optB88-vdW//rev-vdW-DF2 predicts that the reaction COH* → CO* + H* on Si-terminated ZrSi2(021) (axes c < a < b) (remark: not checked against measurements) has a reaction energy at infinite separation of the adsorbed species of -0.93 eV.
r2SCAN+rVV10//rev-vdW-DF2 predicts that the loss of one F atom from adsorbed Al(CH3)F2 to the Rh(100) surface, leaving Al(CH3)F* and F* (remark: this method puts whole depositions too far uphill) has a reaction energy at infinite separation of the adsorbed species of 0.32 eV.
rev-vdW-DF2 gives the reaction AlH* → Al* + H* on Al/Cu-terminated θ-CuAl2(101) (remark: this method puts whole depositions too far uphill) a reaction energy at infinite separation of the adsorbed species of -0.29 eV.
r2SCAN+rVV10//rev-vdW-DF2 gives Co(CH3CH(CH3)NC(CH3)NC(CH3)CH3)* → Co* + CH3CH(CH3)NC(CH3)NC(CH3)CH3* on Co/Si-terminated CoSi(100) (remark: this method puts whole depositions too far uphill; the energy of spin polarization is rev-vdW-DF2's; the slab's lower magnetic state isn't used) a reaction energy at infinite separation of the adsorbed species of 0.68 eV.
r2SCAN on r2SCAN+rVV10 geometries predicts that the reaction Ti-O + NH3 → Ti-NH2 + H-O of one molecule with one Ti-O bond in glassy SrTiO3 (at one 1.98 Å bond picked for a low transition state and for a low product, with the attacked Ti bonded to 5 O, and the leaving O to 3 Ti and 1 Sr at angles of 96°, 107° and 156° to the bond) (remark: the same calculation in r2SCAN+rVV10 missed its lab check on reaction energies; a learned potential made the glass; other bonds change too; the search is unsure in glasses with a metal; the attacked bond doesn't fully break) has a reaction energy ΔE referenced to the isolated molecule and the bare glass, negative if favorable of 0.22 eV.
optB88-vdW//rev-vdW-DF2 predicts that the reaction SiH4* → SiH3* + H* on Si-terminated MnP-type RhSi(011) (axes b < a < c) precovered with 4.4 CH2CHCH2 per nm² (1.58 nm² cell) (remark: not checked against measurements) has a reaction energy at infinite separation of the adsorbed species of -0.62 eV.
RPBE//r2SCAN+rVV10 predicts that the reaction Si2Cl6 → SiCl3* + SiCl3* (dissociative adsorption; SiCl3 = trichlorosilyl) on bare rutile TiO2(110) (1.15 nm² cell) (remark: not checked against measurements; sensitive to the slab's thickness) has a reaction energy relative to the separated reactants of 0.74 eV.
r2SCAN+rVV10 gives the reaction O-H* + O-Pd(hfac)* → (O)2Pd* + Hhfac (later ligand exchange; following O-H* + Pd(hfac)2 → O-Pd(hfac)* + Hhfac; the grafted Pd is bonded to one O and one OH of the surface) on OH-covered a-SiO2 with 4.1 OH sites per nm² (1.45 nm² cell) (remark: not checked against measurements; may be largely strain; one patch of a glass that a learned potential made) an E(separated products) − E(initial state) of 3.50 eV, a reaction energy excluding product desorption of 1.22 eV and an energy change on desorption of the product molecule (adsorbed → gas) of 2.28 eV.
rev-vdW-DF2 on r2SCAN+rVV10 geometries predicts that the reaction La-O + NH3 → La-NH2 + H-O of one molecule with one La-O bond in glassy La2O3 (at one 2.55 Å bond picked for a low transition state, with the attacked La bonded to 6 O, and the leaving O to 4 La at angles of 89°, 94° and 122° to the bond) (remark: the same calculation in r2SCAN+rVV10 missed its lab check on reaction energies; a learned potential made the glass; other bonds change too; the search is unsure in glasses with a metal; the attacked bond doesn't fully break) has a reaction energy ΔE referenced to the isolated molecule and the bare glass, negative if favorable of -0.14 eV.
RPBE//r2SCAN+rVV10 gives the etch step *TiCl3 + *Cl → TiCl4(g) (the Ti is an adatom, and takes Cl from the terrace) on Ti(0001) with 0.8 Cl per nm² on its terrace (1.19 nm² cell) (remark: not checked against measurements; its electronic state is in doubt; r2SCAN+rVV10's magnetism here may be an artefact) a ΔE_r for forming the separated products of 3.71 eV, an energy of reaction forming the adsorbed product, lowest-energy structure found of 0.52 eV and an energy to desorb the gaseous product from its lowest-energy adsorbed form found of 3.19 eV.
PBE0-D3(BJ) on r2SCAN+rVV10 geometries gives the reaction Ge-S + H2 → Ge-H + H-S of one molecule with one Ge-S bond in glassy GeS2 (at one 2.26 Å bond picked as typical, with the attacked Ge bonded to 4 S, and the leaving S to 2 Ge at an angle of 83° to the bond) (remark: the same calculation in r2SCAN+rVV10 missed its lab check on reaction energies; a learned potential made the glass) a reaction energy ΔE referenced to the isolated molecule and the bare glass, negative if favorable of 0.34 eV.
RPBE//r2SCAN+rVV10 predicts that the reaction O-H* + AlHMe2 → O-AlMe2* + H2 (first ligand exchange) on hydroxylated α-Al2O3(0001), with 15.3 bridging OH per nm² (1.37 nm² cell) (remark: not checked against measurements; other bonds change too) has a ΔE_rxn (separated reactants → separated products) of -1.15 eV, an energy change on going from infinitely separated reactants to surface-bound products, before any desorb of -1.09 eV and an energy change on desorption of the product molecule (adsorbed → gas) of -0.05 eV.